DFT results

With r²SCAN+rVV10, we obtain for wurtzite ZnO co-doped with Na (8.33% of cation sites) and Y (8.33% of cation sites) (zero pressure, one Zn40Na4Y4O48 SQS) a mean bond distance of Y to its bonded neighbours of 2.153 Å.